Relaxed structures from a DFT study of a regular Hf-O bond near the interface of HfO2/nitrided SiO2 on Si(001)

They can include metastable forms and reference structures, such as a clean host or a free molecule. Learned potentials proposed many of the starting structures, and made any amorphous part.

A reaction's end (FH5Hf33N8O122Si124), relaxed in r2SCAN:
293
Lattice="10.8885 0 0 0 10.8885 0 0.129 1.8907 38.3862" pbc="T T T"
O 0.208 6.144 -0.004
O 2.232 8.249 0.035
Si 1.654 2.26 0.25
Si 6.514 1.281 0.273
Si 9.933 5.017 0.345
Si 7.003 7.501 0.324
Si 9.141 9.796 0.335
Si 4.696 10.592 0.404
Si 3.833 4.471 0.502
Si 1.202 7.189 0.799
Si 2.798 0.599 1.509
Si 5.526 3.177 1.492
Si 0.033 3.299 1.628
Si 8.217 5.995 1.642
Si 5.457 8.723 1.637
Si 8.101 0.449 1.769
Si 10.753 8.775 1.764
Si 2.705 5.892 1.978
Si 6.827 4.584 2.921
Si 1.387 10.15 2.929
Si 4.097 1.927 2.979
Si 9.527 1.913 2.961
Si 4.11 7.394 3.068
Si 9.444 7.372 3.122
Si 6.769 9.988 3.14
Si 1.293 4.539 3.206
Si 0.029 0.584 4.338
Si 8.163 3.266 4.343
Si 5.493 5.983 4.348
Si 5.393 0.538 4.387
Si 2.745 3.217 4.448
Si 2.696 8.764 4.359
Si 10.83 5.995 4.453
Si 8.125 8.691 4.509
Si 6.783 1.912 5.708
Si 4.101 4.647 5.725
Si 1.349 7.384 5.733
Si 9.545 10.104 5.726
Si 1.354 1.886 5.792
Si 9.472 4.619 5.781
Si 6.78 7.318 5.822
Si 4.037 10.092 5.772
Si 8.151 0.563 7.066
Si 5.439 3.276 7.091
Si 10.868 3.274 7.123
Si 2.724 6.011 7.071
Si 5.399 8.717 7.126
Si 10.868 8.73 7.099
Si 2.69 0.534 7.165
Si 8.145 5.975 7.173
Si 1.357 4.666 8.449
Si 4.063 1.94 8.476
Si 9.472 1.911 8.46
Si 6.755 4.63 8.495
Si 4.05 7.349 8.481
Si 9.537 7.36 8.491
Si 1.31 10.062 8.493
Si 6.795 10.101 8.452
Si 5.435 0.584 9.825
Si 10.823 0.551 9.816
Si 2.702 3.322 9.832
Si 8.135 3.293 9.825
Si 2.654 8.672 9.821
Si 8.136 8.716 9.813
Si 0.037 6.015 9.862
Si 5.397 5.989 9.858
Si 1.279 1.967 11.124
Si 4.02 10.06 11.085
Si 6.752 2.002 11.209
Si 9.526 4.641 11.165
Si 6.788 7.348 11.186
Si 9.502 10.045 11.186
Si 4.015 4.687 11.266
Si 1.401 7.328 11.307
Si 2.639 11.446 12.367
Si 8.139 11.48 12.445
Si 8.209 6.005 12.54
Si 5.315 8.671 12.462
Si 10.867 3.32 12.568
Si 5.38 3.372 12.628
Si 10.879 8.694 12.586
Si 2.761 6.012 12.797
Si 6.65 10.168 13.629
Si 3.89 1.931 13.761
Si 9.484 1.88 13.845
Si 1.372 10.111 13.822
Si 6.791 4.773 13.987
Si 9.582 7.324 14.001
Si 1.296 4.64 14.097
Si 4.201 7.397 14.185
Si 7.724 8.489 14.723
Si 5.062 11.251 14.963
Si 8.293 3.424 15.123
Si 2.907 9.06 15.247
Si 0.154 11.593 15.151
Si 2.357 2.902 15.264
Si 6.338 6.736 15.329
O 9.431 4.482 15.538
Si 10.532 5.659 15.511
O 4.04 10.179 15.648
O 1.217 1.8 15.759
H 7.823 9.03 16.108
O 5.703 1.209 16.169
O 10.307 10.752 16.346
O 7.712 2.859 16.533
H 3.067 3.38 16.468
O 2.102 8.648 16.606
O 7.084 6.804 16.913
Si 6.887 1.623 17.148
O 10.673 5.878 17.136
O 7.867 11.248 17.312
Si 9.305 10.572 17.589
O 2.158 6.321 17.782
O 4.28 7.9 17.771
Si 7.729 8.031 17.812
Si 2.648 7.852 17.937
O 9.089 8.954 17.864
O 6.554 9.011 18.298
Si 0.786 5.701 18.414
O 6.139 2.12 18.477
O 4.074 3.838 18.721
O 1.346 4.18 18.794
O 9.918 11.375 18.841
Si 5.194 8.467 18.982
Si 5.548 3.407 19.224
O 8.022 7.145 19.313
N 6.631 4.609 19.503
N 2.233 8.366 19.46
Si 2.755 4.236 19.609
O 0.238 6.386 19.78
O 4.571 9.706 19.782
F 9.179 4.757 20.026
O 5.552 7.208 19.966
H 8.227 7.816 20.027
Si 6.748 6.137 20.127
O 2.325 11.037 20.09
Si 3.019 9.576 20.331
Si 9.571 11.859 20.335
O 8.317 1.943 20.526
O 2.916 5.564 20.46
O 2.85 2.948 20.714
O 10.862 1.949 20.832
O 5.486 2.799 20.848
O 9.742 10.502 21.197
Hf 7.644 3.729 21.297
Hf 1.903 7.211 21.273
Hf 9.86 6.116 21.542
Hf 1.78 1.12 21.639
Si 4.142 2.811 21.746
N 7.414 5.851 21.66
O 10.849 8.088 21.726
O 8.367 8.29 21.8
N 2.869 9.03 21.913
Si 9.699 9.167 22.111
O 9.549 4.118 22.203
Si 10.502 2.837 22.253
O 0.767 5.656 22.285
O 3.654 1.441 22.467
O 1.14 3.066 22.691
O 4.16 3.991 22.832
O 9.606 1.757 22.989
O 3.044 6.566 23.017
O 5.57 8.198 23.11
O 7.11 3.375 23.324
Hf 7.219 7.212 23.276
O 1.453 11.225 23.416
Hf 2.205 4.814 23.55
O 9.271 6.417 23.68
Hf 3.714 8.406 23.704
O 9.713 9.636 23.671
O 1.475 8.302 24.354
Hf 8.386 2.229 24.509
O 5.012 2.091 24.624
Hf 5.445 4.112 24.567
Hf 3.165 12.091 24.572
O 6.454 5.878 24.745
O 7.128 11.526 24.77
Hf 0.586 9.944 24.928
O 2.118 2.965 25.047
O 3.66 10.214 25.029
O 9.978 3.587 25.109
O 1.123 5.576 25.051
O 7.554 8.281 25.114
O 3.699 4.857 25.194
Hf 9.969 5.595 25.335
O 9.846 11.706 25.299
Hf 8.378 10.079 25.371
O 3.763 7.596 25.656
Hf 0.37 2.224 25.989
O 1.562 11.451 25.951
Hf 1.945 7.211 26.06
O 9.986 9.231 26.194
O 7.788 2.513 26.441
Hf 5.843 1.373 26.479
O 5.415 3.542 26.632
O 8.528 5.636 26.623
Hf 6.989 6.822 26.552
O 3.719 1.562 26.686
O 1.439 9.062 26.793
Hf 3.286 3.709 26.863
O 10.889 6.621 27.088
Hf 3.124 10.343 27.184
O 5.664 8.159 27.329
O 7.787 10.828 27.3
O 1.47 3.16 27.591
O 5.16 10.593 27.557
O 10.282 1.816 27.673
O 2.652 5.886 27.683
O 5.89 5.723 27.91
O 8.158 8.14 28.041
Hf 10.141 8.447 27.998
Hf 8.344 1.764 28.279
O 6.272 1.907 28.437
Hf 6.63 9.503 28.543
Hf 4.427 7.139 28.566
O 3.133 8.761 28.623
O 1.982 11.206 28.65
Hf 5.982 3.879 28.801
O 3.934 3.755 28.853
Hf 0.944 5.707 28.894
Hf 0.786 1.938 29.215
O 10.363 10.011 29.243
O 7.974 3.582 29.308
O 0.621 7.653 29.366
O 10.753 4.047 29.519
O 5.632 8.287 29.823
Hf 1.573 9.572 29.916
O 9.563 1.679 30.017
O 4.647 6.03 30.297
O 7.42 10.446 30.282
O 2.074 5.619 30.419
O 2.034 2.844 30.619
Hf 3.466 4.345 30.808
O 5.589 3.57 30.9
Hf 9.32 3.692 30.863
O 0.893 11.571 30.94
O 8.85 5.594 31.09
O 3.059 9.767 31.154
Hf 9.763 10.879 31.224
O 0.219 9.242 31.632
Hf 5.48 7.443 31.699
Si 6.733 10.632 31.849
N 5.591 11.932 32.056
Si 6.099 2.64 32.157
O 7.789 2.734 32.309
O 0.142 4.06 32.346
Hf 1.208 2.222 32.406
N 5.738 9.353 32.373
Si 8.488 6.381 32.462
O 9.138 7.885 32.509
O 6.911 6.465 32.591
O 0.558 6.638 32.577
Hf 4.032 10.449 32.637
N 10.181 1.614 32.667
Si 10.74 8.101 32.703
N 8.192 10.935 32.668
O 3.138 3.847 32.825
O 4.018 6.92 32.89
Si 10.886 5.323 33.349
Si 8.628 12.43 33.305
O 5.628 3.407 33.514
O 2.641 12.032 33.498
O 9.288 5.555 33.632
O 2.951 9.463 33.991
Si 4.195 3.859 34.082
O 0.344 8.611 34.152
Si 4 6.779 34.489
O 1.078 2.525 34.849
O 0.716 5.048 34.778
Si 1.844 8.6 34.767
O 8.282 1.858 34.881
O 4.307 5.244 34.875
Si 2.528 1.751 35.014
O 2.51 7.143 35.016
O 3.714 2.801 35.224
O 5.153 7.692 35.215
Si 0.446 3.783 35.746
O 9.744 3.698 35.95
O 1.615 9.243 36.222
Si 8.679 2.528 36.314
O 2.508 11.669 36.262
O 4.254 9.722 36.63
Si 5.136 8.359 36.682
Si 2.729 10.193 36.865
O 7.39 3.117 37.141
O 1.202 3.736 37.157
O 6.579 8.749 37.299
O 9.555 12.421 37.276
H 9.547 6.395 37.435
H 4.59 12.128 37.377
O 4.446 7.286 37.657
O 2.883 5.3 38.275
O 8.221 10.521 38.268
